DFT results

compound  space group  method  remark  result
Hf3S4Se2  P31m  rVV10  -  mh* (harmonic average over directions) 0.634 mₑ; VRH shear modulus G 24.32 GPa; Young's modulus E in the Hill approximation 60.08 GPa; C11 128.2 GPa; C12 25.89 GPa
F8SiZn2  C2/m  r2SCAN meta-GGA  doubtful  mh* (harmonic average over directions) 2.500 mₑ
Rb2Cu2HfTe4  C222  DFT (PBEsol)  -  mh* (harmonic average over directions) 0.657 mₑ; VRH shear modulus G 15.22 GPa; Young's modulus E in the Hill approximation 38.20 GPa; Poisson's ratio (Voigt–Reuss–Hill average) 0.255; polycrystalline longitudinal elastic wave velocity vl 2.785 km/s; polycrystalline shear wave velocity 1.596 km/s
PbN3Br  P21/m  DFT (PBEsol)  -  mh* (harmonic average over directions) 1.243 mₑ; VRH shear modulus G 19.48 GPa; Young's modulus E in the Hill approximation 51.02 GPa; Poisson's ratio (Voigt–Reuss–Hill average) 0.310; polycrystalline longitudinal elastic wave velocity vl 3.387 km/s; polycrystalline shear wave velocity 1.778 km/s
In3ScSe6Y2  C2/m  DFT (PBEsol)  doubtful: the gap is so narrow that the bands may be inverted  mh* (harmonic average over directions) 0.183 mₑ
AlAsGeSr2  P21/m  r2SCAN meta-GGA  -  mh* (harmonic average over directions) 0.209 mₑ; VRH shear modulus G 19.96 GPa; Young's modulus E in the Hill approximation 50.62 GPa; Poisson's ratio (Voigt–Reuss–Hill average) 0.268; polycrystalline longitudinal elastic wave velocity vl 4.021 km/s; polycrystalline shear wave velocity 2.264 km/s
Na6LaLuAs4  C2/m  OFR2  -  mh* (harmonic average over directions) 0.581 mₑ
K2S4SrZn2  C2/m  r2SCAN meta-GGA  -  mh* (harmonic average over directions) 0.956 mₑ
F6Na2Te  P312  r2SCAN meta-GGA  -  mh* (harmonic average over directions) 2.950 mₑ
Ga2SeSi  I-42d  optPBE-vdW  -  mh* (harmonic average over directions) 0.158 mₑ
AgSSrTe2Y  Cmcm  r2SCAN meta-GGA  -  mh* (harmonic average over directions) 0.407 mₑ
AlGa6InS4Se4  Cm  r²SCAN+D3(BJ)  -  mh* (harmonic average over directions) 0.390 mₑ